Computed values

With r2SCAN, we obtain for Sn2Ge3Si7 (space group Cm) an a-axis lattice constant of 13.33 Å, a unit cell dimension b of 4.016 Å and a cell parameter along the c axis of 11.39 Å.
Calculations on hexagonal AgIn3 (space group P-6m2) with r2SCAN yield an a-axis lattice constant of 3.259 Å, a cell parameter along the c axis of 10.29 Å, a calculated density of 7.933 g/cm^3, a mean NN distance of 3.062 Å and a minimum distance between any two atoms of 2.996 Å.